DFT results

zinc-blende GaSb (F-43m), Co on Ga's site, charge -1, 3 unpaired electrons
functional: DFT-PBEsol
distance from Co to Sb (the 4 nearest Sb): 2.48 Å